Crystal	Symmetry	Case	Theory	Remark	Result
cubic yttrium sesquioxide	-	Sb at an interstitial site (Sb_i), lowest-energy state along the hop path	HSE06	a rival form or path lies close; not checked against measurements	relaxation volume (charge -1, Fermi level at the valence band top) 29.0 Å³; relaxation volume (charge -1, Fermi level at the conduction band bottom) 24.4 Å³
isolated Zn adatom on Ir(100)	-	-	RPBE	the same calculation in r2SCAN+rVV10 missed its lab check on metal adatoms	adsorption energy from the free atom (negative if bound) -2.002 eV
reaction RuO(cymene)* → RuO* + cymene* on Ru(10-11)	-	cymene: p-cymene	optB88-vdW//rev-vdW-DF2	this method puts whole depositions too far uphill; an adsorbate's ring lies on the surface, and has nearly left its metal	reaction energy (each species adsorbed separately) -0.38 eV
oxidation of the Si–Si bond in the silicon cluster model Si(SiH3)(OH)2-SiH3 by ClO⁻ in aqueous solution	-	3 additional explicit water molecules, 1 M etchant, single-step oxidation	LC-ωPBE-D3(BJ)/SMD//B3LYP-D4	this method missed its lab check; only the oxidant's O transfer was searched, and its Cl transfer may be much faster	Gibbs energy barrier at 25 °C (largest rise from the reactants or any minimum reached first) 48.2 kJ/mol; log10 of the Eyring rate per bond in s⁻¹ (25 °C, 1 mol/L of etchant) 4.4
the reaction SiH3Cl* → SiH2Cl* + H* on Co/Si-terminated CoSi(100) precovered with 2.6 acac per nm²	-	1.56 nm² cell, acac: acetylacetonate	optB88-vdW//rev-vdW-DF2	the same calculation in rev-vdW-DF2 missed its lab check on clean surfaces' barriers; the barrier may be too high, as the path starts above the reactants' lowest state; the clean surface's cell may differ in width	energy of the transition state less that on the clean surface, both relative to the gas 1.02 eV
Cu diffusion along the Σ11 (332)[1-10] symmetric tilt grain boundary in fcc Al	-	-	PBEsol	the same calculation in r2SCAN missed its lab check	energy of the substitutional Cu above the most stable state of Cu there 0.23 eV; energy of the pair of substitutional Cu and a vacancy on Al sites above the most stable state of Cu there 0.50 eV; energy of the Cu interstitial or interstitialcy above the most stable state of Cu there 0.00 eV
2-atom Pd cluster on the bare, p(2×2)-reconstructed Si(100) surface with buckled dimers	-	without surface reaction	HSE06+D3(BJ)//r²SCAN+rVV10	the same calculation in r2SCAN+rVV10 missed its lab check; an atom lies within the surface	energy of the heaped or upright form less the flat-lying form 0.77 eV
diamond-cubic Ge	Fd-3m	interstitial B, charge -1	PBEsol	rough, as its electronic state depends on the k-points; the host's gap nearly or wholly closes in this functional; sensitive to a small gap between the defect's levels	stretching force constant between B and Ge (the nearest Ge) 8.8 eV/Å²; stretching force constant between B and Ge (the 2nd nearest Ge) 7.6 eV/Å²; stretching force constant between B and Ge (the 3rd to 4th nearest Ge) 4.9 eV/Å²
ZrB2 (zirconium boride)	P6/mmm, hexagonal	AlB2 structure, under uniaxial tensile stress along [0001]	r2SCAN	-	transverse strain (perpendicular to the load and to [2-1-10], at 15% tensile strain) -2.2 %; transverse strain (perpendicular to the load and to [2-1-10], at 17.5% tensile strain) -2.4 %; transverse strain (perpendicular to the load and to [2-1-10], at 20% tensile strain) -2.6 %; transverse strain (perpendicular to the load and to [2-1-10], at 22.5% tensile strain) -2.8 %; transverse strain (perpendicular to the load and to [2-1-10], at 25% tensile strain) -3.0 %; transverse strain (perpendicular to the load and to [2-1-10], at 27.5% tensile strain) -3.2 %
interstitial O atom in the vicinity of the a-HfO2/a-InGa3Zn2O8 interface	-	site 1.0 Å deep on the a-InGa3Zn2O8 side of interface 2, coordination 1 Hf + 1 In + 2 O for q = +2, 2 Hf + 1 In for q = -2	HSE06	one site in one model; the defect moves or rebonds away from this site; this method missed its lab check	effective correlation energy U (charge 0) 1.81 eV
reaction cyclo[C(CH3)(NCH3)N(CH3)SiH]* → SiHC(CH3)(NCH3)2* on Ni/Si-terminated NiSi(010) (axes b < a < c)	-	-	harmonic transition-state theory on r²SCAN+rVV10//rev-vdW-DF2	the same calculation in rev-vdW-DF2 missed its lab check on barriers	log10 of the forward rate constant in s⁻¹ (200 °C) 10.2; log10 of the forward rate constant in s⁻¹ (300 °C) 10.7; log10 of the forward rate constant in s⁻¹ (400 °C) 11.1; log10 of the backward rate constant in s⁻¹ (300 °C) 9.1
Al2O3/Si(001) interface	-	Al atom (bonded to 4 O at 1.69 to 1.82 Å; 3.3 Å from the defect's centre; 2.7 Å into the amorphous Al2O3 from the interface) at a Si dangling bond (backed by two Si and one O) with P in place of the Si (charge 0; 0.5 Å into the Si from the interface) in a stack	HSE06 ΔSCF	atoms' shifts narrowly missed their lab check; one small model of the interface; the frozen core made Al's shifts 12% off in test molecules	core-level Al 2p binding-energy shift (relative to the same atom without the defect) -0.07 eV